Simulation summary

[PBEsol on r2SCAN+rVV10 geometries] bulk antipolar orthorhombic (Pbca) Hf0.5Zr0.5O2 (remark: not checked against measurements): energy relative to the bulk monoclinic (P21/c) phase = 40.9 meV per cation
[PBEsol on r2SCAN+rVV10 geometries] bulk polar orthorhombic (Pmn21) HfO2 (remark: not checked against measurements): energy relative to the bulk monoclinic (P21/c) phase = 115.1 meV per cation